Simulation summary

DFT-PBEsol predicts that Sr₂HfTiO₆ [P4mm, No. 99] (+4.5% biaxial strain in the (001) plane) has an energy relative to the unstrained cell of 52.05 meV/atom and a mean in-plane stress, positive in tension of 13.50 GPa.
MACE-MPA-0 (machine-learned potential) predicts that BaSrZr2O6 [Amm2] (+3% biaxial strain in the (100) plane) has an energy relative to the unstrained cell of 21.41 meV/atom and a mean in-plane stress, positive in tension of 6.589 GPa.
PET-OMAD-S (machine-learned potential) predicts that Co₄HfZrSi₄ [C2/m, No. 12] (+2% biaxial strain in the (100) plane, other dimensions held) has an energy relative to the unstrained cell of 13.26 meV/atom and a mean in-plane stress, positive in tension of 7.760 GPa.
DFT (LDA) predicts that Al₂SeS [Pmn2₁, No. 31] (-0.8% uniaxial strain along [100]) (remark: doubtful: it relaxed to a cell whose proportions differ from the given one's by over 8%) has an energy relative to the unstrained cell of 0.456 meV/atom and a uniaxial stress, positive in tension of -0.717 GPa.
PET-OMat-S (machine-learned potential) gives Ba2PCl [R-3m] (+3% uniaxial strain along [1-100]) an energy relative to the unstrained cell of 4.361 meV/atom and a uniaxial stress, positive in tension of 1.314 GPa.
PET-OMat-S+D3(BJ) (machine-learned potential) gives Sc₄InN₅ [I4/mmm, No. 139] (+3% uniaxial strain along [110], other dimensions held) an energy relative to the unstrained cell of 10.92 meV/atom and a uniaxial stress, positive in tension of 9.506 GPa.
DFT-PBE gives wurtzite CuCl (-3% biaxial strain in the (0001) plane) an energy relative to the unstrained cell of 7.655 meV/atom and a mean in-plane stress, positive in tension of -1.635 GPa.
DFT-PBEsol predicts that Al₄P₂AsSb [Pmm2, No. 25] (-2% uniaxial strain along [010]) has an energy relative to the unstrained cell of 3.200 meV/atom and a uniaxial stress, positive in tension of -2.208 GPa.
MACE-MPA-0 (machine-learned potential) gives Hg₂Zn₅S₆Se [R3m, No. 160] (-1.5% biaxial strain in the (0001) plane) an energy relative to the unstrained cell of 3.417 meV/atom and a mean in-plane stress, positive in tension of -1.659 GPa.
DFT-PBEsol predicts that anti-K2NiF4-type Ca₄Bi₂O (+3% uniaxial strain along [001], other dimensions held) has an energy relative to the unstrained cell of 5.302 meV/atom and a uniaxial stress, positive in tension of 2.260 GPa.
PET-OMat-S (machine-learned potential) gives WMo₂CrN₄ [P3m1, No. 156] (-4.5% uniaxial strain along [0001], other dimensions held) an energy relative to the unstrained cell of 47.55 meV/atom and a uniaxial stress, positive in tension of -37.67 GPa.
BLYP gives HgMgS2 [P3m1] (+2% uniaxial strain along [0001]) an energy relative to the unstrained cell of 2.135 meV/atom and a uniaxial stress, positive in tension of 1.284 GPa.
MACE-MPA-0+D3(BJ) (machine-learned potential) predicts that Cs2HgF4 [I4/mmm] (-3% biaxial strain in the (001) plane) has an energy relative to the unstrained cell of 7.579 meV/atom and a mean in-plane stress, positive in tension of -1.865 GPa.
DFT-PBEsol gives an atomically thin sheet of MoSe₂ (+3% biaxial strain in its plane) an energy relative to the unstrained cell of 21.77 meV/atom and a mean in-plane stress, positive in tension of 3.662 N/m.
DFT-PBEsol gives an atomically thin sheet of ZrMo₂O₈ (+1.6% uniaxial strain in its plane, at right angles to a shortest lattice vector) an energy relative to the unstrained cell of 0.895 meV/atom and a uniaxial stress, positive in tension of 0.880 N/m.
PET-MAD-S 1.6 (machine-learned potential) gives TiSiO₄ [Cmmm, No. 65] (+1.5% biaxial strain in the (010) plane) an energy relative to the unstrained cell of 9.649 meV/atom and a mean in-plane stress, positive in tension of 11.00 GPa.